GaAl6PAs6 (space group R3m), neutral P interstitial, 42-atom cell / PBEsol (remark: doubtful: the moment doesn't fit the electron count, so bands are partly filled on this k-mesh) / net spin moment of the cell 0.625 μB / largest spin moment on one atom 0.150 μB
CaMoO4 (space group I41/amd), Nb substituting for Mo, 1 in 6 / TASK / net spin moment of the cell 1 μB / largest spin moment on one atom 0.215 μB
zinc-blende ZnSe (space group F-43m), zirconium incorporated on the zinc sublattice, 1 in 16 / SCAN+rVV10 / net spin moment of the cell 1.926 μB / largest spin moment on one atom 1.148 μB
Rb2Co2NiS4 (rubidium cobalt nickel sulfide) (space group Fmmm), neutral antisite nickel on the cobalt sublattice, 36-atom cell / r²SCAN+rVV10 / net spin moment of the cell 7 μB / largest spin moment on one atom 1.053 μB
L12 Fe3Ga, mercury incorporated on the gallium sublattice, 25% Hg / HSE12 / net spin moment of the cell 35.88 μB / largest spin moment on one atom 3.213 μB
cubic HfV2O7 (space group Pa-3), lutetium incorporated on the hafnium sublattice, 1 in 4 / DD-RSH-CAM / net spin moment of the cell 1 μB / largest spin moment on one atom 0.107 μB
Cu2HgSiS2Se2 (space group C2), vanadium incorporated on the silicon sublattice, 1 in 4 / r²SCAN+D3(BJ)-ATM / net spin moment of the cell 1 μB / largest spin moment on one atom 1.226 μB
GeSb2Te4 (space group R3m), iron incorporated on the germanium sublattice, 1 in 4 / optB88-vdW (remark: doubtful) / net spin moment of the cell 4 μB / largest spin moment on one atom 3.104 μB
2H-BaNiO3, molybdenum incorporated on the nickel sublattice, 25% Mo / r²SCAN / net spin moment of the cell 2 μB / largest spin moment on one atom 1.527 μB
Ni3Se4O10Cl2 (space group C2/m), bismuth incorporated on the selenium sublattice, 1 in 8 / r²SCAN (remark: not the ground state) / net spin moment of the cell 11 μB / largest spin moment on one atom 1.652 μB
TiCrN (titanium chromium nitride) (space group P4/nmm), neutral chromium vacancy, 24-atom cell / HSE06 (remark: doubtful) / net spin moment of the cell 3.544 μB / largest spin moment on one atom 3.009 μB
KTl (space group P63/mmc), Pb substituting for Tl (site 1 of 2), 1 in 16 / vdW-DF2 (remark: doubtful) / net spin moment of the cell 0.008 μB / largest spin moment on one atom 0.000 μB